Calculations on the reaction MoCl4* + Si* → MoCl3* + SiCl* on the Mo(321) surface with rev-vdW-DF2 (remark: this method missed its lab check; close to its periodic image, so may depend on the cell's size; a reactant or product has no intact minimum) yield an E_act vs. separately adsorbed reactants of 1.41 eV.

Calculations on the reaction Ru(PhEt)(chd)* → Ru(cyclo[CH2CHCHCHCHCH])(PhEt)* + H* on Ru(0001) precovered with 3.8 NH per nm² (1.59 nm² cell, PhEt: ethylbenzene, chd: 1,3-cyclohexadiene) with harmonic transition-state theory on RPBE//rev-vdW-DF2 (remark: any barrier to entering the layer is left out; may be too fast, as any rise to the separated fragments isn't counted) yield a log10 of the reactive sticking probability at 300 °C, assuming no blocking by the layer of -18.9.

With PBEsol + dilute-defect thermodynamics with r²SCAN vibrations, we obtain for a missing Al atom (v_{Al}) in Al-Mo compound Al5Mo (R-3c) (Wyckoff multiplicity 18, site symmetry .2) (remark: the same calculation in r2SCAN missed its lab check on diffusion in compounds) a base-10 logarithm of the equilibrium number of defects per lattice site at 400 °C in the stoichiometric compound of -6.3, a log10 of the equilibrium defect concentration per lattice site at 400 °C with 0.2 at.% excess Al of -7.0 and a log10 of the equilibrium defect concentration per lattice site at 400 °C with 0.2 at.% excess Mo of -4.3.

Calculations on the band of the O-H stretch of hydrogen-bonded OH bonded to two Al (7 modes per cell) on hydroxyl-terminated α-Al2O3(0001) (15.3 μ-OH/nm²) (1.4 nm² per periodic cell) with DFT-PBEsol (remark: such values missed their lab check in r2SCAN+rVV10) yield a harmonic freq. (intensity-weighted avg.) of 3394 cm⁻¹.

Calculations on the reaction SiH4(g) + H* → SiH3* + H2(g) (exchange with a surface group; the molecule's Si atom gives one of its own H atoms to the leaving group, and takes the surface's) at a surface Si atom on H-passivated Si(001)-(2×1) with −1.5% biaxial in-plane strain (in-plane supercell area 2.29 nm²) with transition-state theory on rev-vdW-DF2//r²SCAN+rVV10 (remark: not checked against measurements) yield a common logarithm of the barrier-crossing frequency per free site, in s⁻¹, from the gas at 1 Torr and 400 °C of -10.3, a common logarithm of the barrier-crossing frequency per free site, in s⁻¹, from the gas at 1 Torr and 600 °C of -6.6, a common logarithm of the barrier-crossing frequency per free site, in s⁻¹, from the gas at 1 Torr and 800 °C of -4.2 and a common logarithm of the barrier-crossing frequency per free site, in s⁻¹, from the gas at 1 Torr and 1000 °C of -2.5.

With vdW-DF2, we obtain for EtCOOH adsorbed on bare NiAl(110) (1.08 intact molecules per nm²) (remark: the same calculation in r2SCAN+rVV10 missed its lab check) an E_slab+ads − E_slab − E_ads,free of -0.63 eV.

With DFT-r2SCAN, we obtain for an In atom (with a share of the trapped electrons; neighbours O at 2.14, 2.16 and 2.18 Å; nearest metal Zn at 2.54 Å; 2.04 Å from the defect) at an O vacancy holding one H (charge -1; as H on metal; the missing O was bonded to 2 In, 1 Ga and 1 Zn; nearest metals Zn at 1.6 Å, In at 2.0 Å, In at 2.7 Å, Ga at 3.3 Å and Zn at 3.4 Å) in amorphous InGaZnO4 of low density (5.53 g/cm³) (remark: such values missed their lab check, which had only other elements; a learned potential made the glass; metals trap two of the electrons, and in HSE06 such forms are almost never as stable as charge +1; includes a lasting rearrangement of the glass) a ¹¹⁵In C_Q of -480 MHz and an asymmetry parameter η of the electric field gradient tensor of 0.16.

With HSE06 on r²SCAN geometries, we obtain for an O atom (bonded to 2 In and 1 Ga; 3.58 Å from the defect) at interstitial H (charge -1; as a hydroxyl; nearest metals Zn at 2.2 Å, In at 2.4 Å, In at 2.6 Å, Ga at 2.7 Å and Zn at 3.2 Å) in a-InGaZnO (In:Ga:Zn = 4:1:1) (remark: such values missed their lab check; a learned potential made the glass; the structure isn't a minimum in HSE06; metals trap two of the electrons, and in HSE06 such forms are almost never as stable as charge +1; includes a lasting rearrangement of the glass) a ¹⁷O quadrupole coupling C_Q (eQV_zz/h) of 4.67 MHz.

Calculations on XeF2 on θ = 0.5 ML O (threefold hollows, 2×1) on W(110) (coverage 0.88 per nm², reacted: split into Xe (unbound) and 2 × F (on W), 2 Xe-F bonds opened) with vdW-DF2 (remark: not checked against measurements) yield a reaction energy for chemisorption from the gas, with reaction at the surface (negative = exothermic) of -6.11 eV.

Calculations on a pair made of a missing Hf atom and a missing O atom (v_{Hf}–v_{O}) in baddeleyite-type hafnium dioxide (charge -3, spin 1/2, on the O site with 3 Hf at a mean 2.08 Å, about C1 symmetry, nucleus: Hf with 6 O at 2.03 to 2.23 Å, with the most spin) with DFT-HSE06 (remark: hardly checked against measurements for such a metal; the orbital term is left out, and may be large; the isotropic part lacks core polarization) yield a ¹⁷⁷Hf principal hyperfine coupling constant (smallest in magnitude) of 237 MHz, an intermediate-magnitude principal value of the ¹⁷⁷Hf hyperfine tensor of 248 MHz and a largest-magnitude principal value of the ¹⁷⁷Hf hyperfine tensor of 287 MHz.

Calculations on a 5-atom In cluster on α-cristobalite SiO2(101) with 4.9 single silanols per nm² (lowest form found, unreacted with the surface) with DFT-PBEsol (remark: the same calculation in r2SCAN+rVV10 missed its lab check) yield an island binding energy per atom with respect to well-separated adatoms (> 0 if bound) of 1.04 eV, an average energy per atom needed to remove all atoms of the cluster from the surface to vacuum as free atoms of 1.64 eV and an E_frag (3 + 2 atoms, fragments adsorbed) of 2.40 eV.

Calculations on the gas-phase ion-pair formation e⁻ + Si(CH2Ph)(OMe)3 → Si(OMe)3⁺ + CH2Ph⁻ + e⁻ with r²SCAN-D4//ωB97X-D3(BJ) (remark: not checked against measurements) yield a thermochemical threshold E_th(0 K) of 8.68 eV.